r2SCAN with HSE06 band edges gives Re on Zn's site in ZnInGaO4 (space group R3m) (with the pure elements as reservoirs) (remark: an unsure finite-size correction; not checked against measurements) an energy of defect formation with the Fermi level at the gap centre of -0.06 eV and a preferred defect charge q with the electron chemical potential at mid-gap of 3 e.